First-principles data

* SnSc4Se2S (Imma, orthorhombic): r²SCAN+SOC (remark: doubtful: it includes the strain energy of another functional's geometry) ΔE_mix vs. Cmmm Sc4SnSe3 and Cmmm Sc4SnS3 18.72 meV/atom